When NdOBr (P4/nmm) is calculated with r2SCAN+rVV10, the bulk modulus B is 51 GPa.
We ran r²SCAN on perrierite-type Ti5Sr4Si4O22 (#12) and found that its bulk modulus B is 141 GPa.
When Al2SnO5 (aluminum tin oxide) (#63) is calculated with r²SCAN, the bulk modulus B is 187 GPa.
When Fe2Pt2O7 (iron platinum oxide) (#14) is calculated with r2SCAN+U, the bulk modulus B is 215 GPa.
When TiVC2 (titanium vanadium carbide) (#227) is calculated with r²SCAN, the bulk modulus B is 293 GPa.
When CaAl2O4 (P21/m) is calculated with r²SCAN, the bulk modulus B is 169 GPa.
We ran r²SCAN on HfTi5N4 (hafnium titanium nitride) (#12) and found that its bulk modulus B is 216 GPa.
We ran r2SCAN+rVV10 on Pd2Te3 (palladium telluride) (#166) and found that its bulk modulus B is 66 GPa.
We ran r2SCAN+rVV10 on MnKHTe (#156) and found that its bulk modulus B is 24 GPa.
We ran r2SCAN+rVV10 on CdI2-type GeI2 (P-3m1) and found that its bulk modulus B is 18 GPa.
When the Ag-Au-Hg compound AgAuHg (#156) is calculated with r2SCAN+rVV10, the bulk modulus B is 105 GPa.
We ran r2SCAN+U on Rb4Cu6O5 (rubidium copper oxide) (#190) and found that its bulk modulus B is 28 GPa.
When TiP-type hafnium monophosphide is calculated with r²SCAN, the bulk modulus B is 153 GPa.
When HfGeBr6 (R3) is calculated with r²SCAN, the bulk modulus B is 10 GPa.
When the Hf-Ta-Nb compound HfTaNb2 (#225) is calculated with r²SCAN, the bulk modulus B is 160 GPa.
When the Ca-Ni-Sn compound CaNiSn3 (#107) is calculated with r²SCAN, the bulk modulus B is 67 GPa.
When FeWO3N (P-1) is calculated with r2SCAN+U, the bulk modulus B is 198 GPa.
When NiAu2O4 (nickel gold oxide) (#139) is calculated with r2SCAN+U, the bulk modulus B is 140 GPa.
When La2BiV3O12 (lanthanum bismuth vanadium oxide) (#15) is calculated with r²SCAN, the bulk modulus B is 131 GPa.
We ran r²SCAN on YGaAl (P-6m2) and found that its bulk modulus B is 75 GPa.
When SnGeTeS (#160) is calculated with r2SCAN+rVV10, the bulk modulus B is 37 GPa.
We ran r2SCAN+rVV10 on TaHfCu6Te7I (#8) and found that its bulk modulus B is 35 GPa.
When Ta4CN3 (#187) is calculated with r²SCAN, the bulk modulus B is 341 GPa.
When Se8S (#1) is calculated with r²SCAN, the bulk modulus B is 13 GPa.